Formula; Case; Functional; Remark; log10 of the equilibrium fractional coverage by the intact molecule at 250 °C, ignoring reactions
α-cristobalite SiO2(101) with 4.9 NH2 per nm²; RuO4 adsorbed, 1.63 nm² cell, gas at 10 Pa; transition-state theory on r2SCAN+rVV10; "not checked against measurements; the slab has a lower form; the surface is metastable, as it has a lower form"; -7.7